DFT results

[r2SCAN meta-GGA] ordered Rb0.5K1.5O [P-4m2]: lowest ω_opt(Γ) (< 0 if imaginary) = 56.16 cm-1, average κL at room temperature = 2.173 W/m·K, lattice thermal conductivity κ⊥ (normal to c) at room temperature = 2.262 W/m·K, c-axis lattice thermal conductivity at room temperature = 1.995 W/m·K, orientation-averaged phonon thermal conductivity at room temperature for isotopically pure material = 2.178 W/m·K